Calculated properties

Calculations on the polar o-phase of HfO2 (Pca2_1) with Si substituting 3.12% of the cations and 1.56% of the O sites left vacant without charge compensation (fully relaxed at zero stress, one Hf31SiO63 special quasirandom structure, uniform switching path that exchanges the polar and spacer layers) with GGA-PBEsol (remark: not checked against measurements) yield an energy offset of the reversed-polarization state from the starting state, without dopant migration of 25.4 meV per formula unit and a half the switched polarization along c of 50.2 μC/cm2.
Calculations on the reaction O-[C6H15Si]* + MoCl5 → O-MoCl4* + [C6H15Si]Cl at a full inhibitor layer of butyl(dimethylamino)dimethylsilane (bound by SiMe2(nBu)(NMe2) + H* → SiC6H15* + C2H7N; 2.1 per nm²) on a-SiO2 (4.1 OH/nm²) (1.45 nm² supercell, gas pressure 10 Pa) with transition-state theory on HSE06-D3(BJ)//r2SCAN+rVV10 (remark: not checked against measurements; an unconfirmed saddle; one patch of a glass that a learned potential made; the separated products may be too high; the slab has a lower form; with estimated vibrations) yield a log10 of net reaction events per site per second at 250 °C, disregarding competing reactions of -17.6, a log10 of net reaction events per site per second at 400 °C, disregarding competing reactions of -13.8 and a log10 of net reaction events per site per second at 550 °C, disregarding competing reactions of -11.4.
With HSE, we obtain for a Cl substitutional on O in bixbyite indium oxide [#206] (ground-state configuration in each charge state) (remark: not checked against measurements) a defect relaxation volume in charge state +1 at EF = E_VBM of 12.1 Å³, a relaxation volume for q = +1, EF at the CBM of 18.1 Å³, a (dE_f/dε_∥)_min over orientations, (001) biaxial strain, tension positive, q = +1, EF = E_VBM of -157 meV/%, a maximum dE_f/dε over defect orientations for biaxial tensile strain in the (001) plane, q = +1, EF at the VBM of -97 meV/%, a lowest slope of formation energy vs. tensile strain among defect orientations, uniaxial stress along [110], charge +1, Fermi level at the valence band maximum of -102 meV/% and a strain coefficient of the formation energy (tension positive) for uniaxial loading along [110] with free lateral relaxation, most positive over orientations, charge +1, Fermi level at EV of 6 meV/%.
Calculations on the gas-phase dissociative electron attachment e⁻ + pyridazine → C4H3N2⁻ (SMILES [c]1ccnnc1) + H with ωB97M-V//ωB97X-D3(BJ) (remark: not checked against measurements) yield a 0 K thermochemical limit for the reaction of 2.90 eV.
Calculations on the complex formed by interstitial N and interstitial N in monoclinic hafnium oxide (charge -1, spin 1/2, about Ci symmetry, nucleus: O with 4 Hf at 2.13 to 2.24 Å, 3.97 Å from the atom with the most spin, mean of 2 alike) with HSE yield an isotropic hyperfine interaction with the oxygen-17 nucleus of -2.93 MHz, an anisotropic part b of the ¹⁷O hyperfine interaction (A∥ = a_iso + 2b) of -1.12 MHz, a ¹⁷O quadrupole coupling constant of 0.57 MHz, a quadrupolar asymmetry parameter ηQ of 0.72, an integrated spin magnetization in the atom's Voronoi volume of 0.007 electrons and a spin-up minus spin-down p occupation in the atom's PAW sphere of 0.005 electrons.
With harmonic transition-state theory on r2SCAN+rVV10//rev-vdW-DF2, we obtain for the loss of one O atom from adsorbed CO2 to the Ir(111) surface, leaving CO* and O*, at an oxygen precoverage of 9.7 atoms per nm² (cell cross-section 1.03 nm^2) (remark: the same calculation in rev-vdW-DF2 missed its lab check on clean surfaces' barriers; the layer rearranges into a higher form than its reference, and a lower one may exist; the search may have missed a lower arrangement of the layer) a log10(kf/s⁻¹) at 200 °C of -7.8, a log10(kf/s⁻¹) at 300 °C of -4.6, a log10(kf/s⁻¹) at 400 °C of -2.3, a log10 of the reverse rate coefficient in s⁻¹ per surface site at 300 °C, for unit coverages of the reacting species of 4.4 and a base-10 logarithm of the reaction probability per incident gas molecule at 300 °C, if not blocked by the layer of -16.0.
Calculations on the reaction Si-N + H2S → Si-SH + H-N of one molecule with one Si-N bond in a-SiCN:H with 39 at.% H (modeled as Si36N22C28H54) (one representative bond, d(Si–N) = 1.73 Å, attacked Si bound to 2 N + 2 C, leaving N to 1 H + 2 Si, angles to the bond at N = 121°, 123°) with r2SCAN+rVV10 (remark: not checked against measurements; the glass is a bond-switching model) yield a relative energy ΔE of the reactant complex (free gas + empty glass = 0) of -0.33 eV.
Calculations on wurtzite AlN with Mg on 4.17% of the cation sites and V on 2.08% of the cation sites (stress-free, one quasi-random Al45Mg2VN48 cell, single domain) with HSE (remark: the same calculation in r2SCAN+rVV10 missed its lab check) yield a piezoelectric strain constant d33 of 5.8 pm/V, a piezoelectric strain constant d31 of -2.3 pm/V, a piezoelectric strain constant d15 of -2.5 pm/V and an effective thin-film piezoelectric constant d33,f, clamped in plane, along c of 4.37 pm/V.